First-principles data

[HSE06 (partly with r²SCAN force constants) + T-matrix and Boltzmann transport] 4H-SiC (P63mc), Au on Si's site, 4H polytype, hexagonal (h) Si site, neutral, 3 unpaired electrons, 1e20 defects/cm³, averaged over directions (remark: the same calculation in r2SCAN missed its lab check; leaves out scattering by the defect's spin or reorientation; from a small supercell, whose images affect the defect strongly): 200 K lattice thermal conductivity = 181 W/m-K, 400 K lattice thermal conductivity = 118 W/m-K, 600 K lattice thermal conductivity = 88.6 W/m-K